Calculated properties

gas-phase reaction SiBr2I2 → SiBrI2 + Br; optB88-vdW//PBE0-D3(BJ) (remark: not checked against measurements); reaction enthalpy ΔrH at T = 298 K 328.1 kJ/mol
gas-phase reaction B(nPr)Cl2 → BHCl2 + propene; PBE0-D3(BJ) (remark: not checked against measurements); reaction enthalpy ΔHr at T = 298 K 145.9 kJ/mol; molar reaction entropy Δ_rS_m at 298 K and 1 bar 164 J/(mol K)
the gas-phase reaction HCOOH → COOH + H; RPBE//PBE0-D3(BJ) (remark: not checked against measurements); reaction enthalpy ΔrH at T = 298 K 379.9 kJ/mol
gas-phase reaction of CuCl with SiH2Cl2 giving the oxidative-addition product Cu(SiH2Cl)Cl2; PBE0-D3(BJ)//ωB97X-D3(BJ) (remark: the same calculation in ωB97M-V missed its lab check on transition metals' reaction enthalpies; a species has a lower, rearranged form; a species is a high-lying triplet, not what would really form); enthalpy change of the reaction at 298 K 172.2 kJ/mol
the gas-phase protolysis NbBr5 + HCOOH → Nb(HCOO)Br4 + HBr; r2SCAN-D4//ωB97X-D3(BJ) (remark: the same calculation in ωB97M-V missed its lab check on transition metals' reaction enthalpies); enthalpy change of the reaction at 298 K -13.7 kJ/mol
gas-phase reaction Sr(acac)2 + H2O → Sr(OH)(acac) + Hacac, acac: acetylacetonato; r2SCAN-D4//PBE0-D3(BJ) (remark: not checked against measurements); reaction enthalpy ΔHr at T = 298 K 119.8 kJ/mol
gas-phase reaction AlHMe2 + HF → AlMe2F + H2; r2SCAN-D4//PBE0-D3(BJ); reaction enthalpy ΔHr at T = 298 K -190.2 kJ/mol
gas-phase reaction CH3C(CH2)NH2 → CH3CCH + NH3; ωB97M(2)//PBE0-D3(BJ) (remark: not checked against measurements); reaction enthalpy ΔrH at T = 298 K 128.2 kJ/mol
the gas-phase reaction MoOF4 + SiH(OSiH3)3 → MoH(OSi(OSiH3)3)F4, second reactant: a molecular model of a hydride; surface modeled: silica; ωB97M-V//ωB97X-D3(BJ) (remark: not checked against measurements); enthalpy change of the reaction at 298 K -0.7 kJ/mol; ΔG_rxn (100 °C, 1 bar) 67.9 kJ/mol; ΔG_rxn (200 °C, 1 bar) 86.6 kJ/mol; ΔG_rxn (300 °C, 1 bar) 105.2 kJ/mol; ΔG_rxn (400 °C, 1 bar) 123.7 kJ/mol
gas-phase reaction AlH2(N(CH3)2) → AlH3 + CH3NCH2; ωB97M(2)//PBE0-D3(BJ) (remark: the same calculation in ωB97M-V missed its lab check); reaction enthalpy ΔrH at T = 298 K 191.6 kJ/mol
gas-phase reaction CH2NH → CHNH + H; PBE0-D3(BJ) (remark: not checked against measurements); reaction enthalpy ΔrH at T = 298 K 386.7 kJ/mol; ΔrS at 298 K, 1 bar 116 J/(mol K)
gas-phase reaction IrCl(cod) + NH3 → Ir(NH2)(cod) + HCl, cod: 1,5-cyclooctadiene; r2SCAN-D4//PBE0-D3(BJ) (remark: not checked against measurements; a species has a lower, rearranged form); reaction enthalpy ΔHr at T = 298 K 112.5 kJ/mol
silylation channel of the gas-phase MoI4 + SiH4 reaction leading to Mo(SiH3)I3 + HI; PBE0-D3(BJ)//ωB97X-D3(BJ) (remark: not checked against measurements); enthalpy change of the reaction at 298 K 98.0 kJ/mol
gas-phase reaction CHCCHCCCHCHO → CHCCHCCCHCO + H; rev-vdW-DF2//PBE0-D3(BJ) (remark: not checked against measurements); reaction enthalpy ΔrH at T = 298 K 310.2 kJ/mol
the gas-phase reaction Si(CH3)3(N(CH3)2) + Si(OH)(CH3)(OSiH3)2 → Si(CH3)(OSiH3)2(OSi(CH3)3) + HN(CH3)2, second reactant: a molecular model of a silanol beside a methyl; surface modeled: a low-k organosilicate; PBE0-D3(BJ)//ωB97X-D3(BJ) (remark: not checked against measurements); enthalpy change of the reaction at 298 K -75.3 kJ/mol
gas-phase reaction TeH(nPr) → Te + C3H8; CCSD(T)//PBE0-D3(BJ) (remark: not checked against measurements; spin-orbit coupling is treated only roughly); reaction enthalpy ΔHr at T = 298 K 70.1 kJ/mol
gas-phase reaction Al(C2H5)2(MeCp) → AlH(C2H5)(MeCp) + C2H4; PBE0-D3(BJ) (remark: the same calculation in ωB97M-V missed its lab check); reaction enthalpy ΔrH at T = 298 K 125.3 kJ/mol; ΔrS at 298 K, 1 bar 151 J/(mol K)
the gas-phase reaction Hf(NHtBu)4 → Hf(NH2)(NHtBu)3 + Me2C=CH2; PBE0-D3(BJ) (remark: not checked against measurements); reaction enthalpy ΔHr at T = 298 K 72.7 kJ/mol; molar reaction entropy Δ_rS_m at 298 K and 1 bar 211 J/(mol K)
gas-phase ligand-exchange reaction SiBr4 + AlH(CH3)2 → SiHBr3 + Al(CH3)2Br; PW6B95-D3(BJ)//ωB97X-D3(BJ) (remark: not checked against measurements); enthalpy change of the reaction at 298 K -91.2 kJ/mol
the gas-phase reaction Al(dmap)I2 → Al(CH3NCH2CH(CH3)O)I2 + CH3, dmap: 1-dimethylamino-2-propoxide; CCSD(T)//PBE0-D3(BJ) (remark: not checked against measurements); reaction enthalpy ΔrH at T = 298 K 332.3 kJ/mol
silylation channel of the gas-phase In(CH3)3 + SiH2Cl2 reaction leading to In(SiHCl2)(CH3)2 + CH4; ωB97M-V//ωB97X-D3(BJ) (remark: not checked against measurements); enthalpy change of the reaction at 298 K -50.0 kJ/mol; ΔG_rxn (100 °C, 1 bar) -43.2 kJ/mol; ΔG_rxn (200 °C, 1 bar) -40.6 kJ/mol; ΔG_rxn (300 °C, 1 bar) -37.8 kJ/mol; ΔG_rxn (400 °C, 1 bar) -34.9 kJ/mol
gas-phase reaction cyclo[C(CH2CH3)CH2CH2CH2CH2CH] → cyclo[C(CHCH2)CH2CH2CH2CH2CH] + H2; PBE0-D3(BJ) (remark: not checked against measurements); reaction enthalpy ΔrH at T = 298 K 124.9 kJ/mol; ΔrS at 298 K, 1 bar 120 J/(mol K)
gas-phase reaction SiH2I2 → SiI2 + H2; ωB97M-V//PBE0-D3(BJ) (remark: not checked against measurements); reaction enthalpy ΔrH at T = 298 K 135.5 kJ/mol
abstraction reaction Cu(dmap)2(g) + H(g) → Cu(CH3N(CH3)CHCH(CH3)O)(dmap)(g) + H2(g), dmap: 1-dimethylamino-2-propoxide; r2SCAN-D4//ωB97X-D3(BJ) (remark: the same calculation in ωB97M-V missed its lab check on transition metals' reaction enthalpies); enthalpy change of the reaction at 298 K -121.0 kJ/mol
gas-phase reaction Ba(OtBu)2 → Ba(OH)(OtBu) + Me2C=CH2; ωB97M-V//PBE0-D3(BJ) (remark: not checked against measurements); reaction enthalpy ΔHr at T = 298 K 63.5 kJ/mol; reaction Gibbs free energy at 298 K and 1 bar 12 kJ/mol; reaction Gibbs free energy at 500 K and 1 bar -26 kJ/mol; reaction Gibbs free energy at 700 K and 1 bar -64 kJ/mol
gas-phase reaction Al(C2H5)2Cp → Al(C2H5)Cp + C2H5; r2SCAN+rVV10//PBE0-D3(BJ) (remark: not checked against measurements); reaction enthalpy ΔrH at T = 298 K 270.6 kJ/mol
gas-phase reaction HfCl4 + cyclo[OSiH2OSiH2OSiH2] → Hf(OSiH2OSiH2OSiH2Cl)Cl3, second reactant: a molecular model of a siloxane ring of three Si; surface modeled: silica; r2SCAN-D4//ωB97X-D3(BJ) (remark: not checked against measurements; the new group bends back onto the metal, which a surface may not allow); enthalpy change of the reaction at 298 K -24.9 kJ/mol
gas-phase reaction Al(CH2CHCH2)Cl2 → AlHCl2 + CH2CCH2; RPBE//PBE0-D3(BJ) (remark: not checked against measurements); reaction enthalpy ΔrH at T = 298 K 129.2 kJ/mol
gas-phase reaction Ta(N(CH3)2)5 → TaH(N(CH3)2)4 + CH3NCH2; ωB97M(2)//PBE0-D3(BJ) (remark: not checked against measurements); reaction enthalpy ΔrH at T = 298 K 161.5 kJ/mol
the gas-phase reaction Zr(N(CH3)2)3Cp → Zr(N(CH3)2)2(CH3N)Cp + CH3; r2SCAN-D4//PBE0-D3(BJ) (remark: not checked against measurements); reaction enthalpy ΔrH at T = 298 K 295.0 kJ/mol
formation of WF5 and SiCl3F from WF6 and SiCl3 via gas-phase abstraction; PW6B95-D3(BJ)//ωB97X-D3(BJ) (remark: the same calculation in ωB97M-V missed its lab check on transition metals' reaction enthalpies; strong spin-orbit coupling is left out); enthalpy change of the reaction at 298 K -138.4 kJ/mol
gas-phase reaction CH3C(CH2)NCH2 → CH3CCH + CH2NH; ωB97M-V//PBE0-D3(BJ) (remark: not checked against measurements); reaction enthalpy ΔrH at T = 298 K 144.8 kJ/mol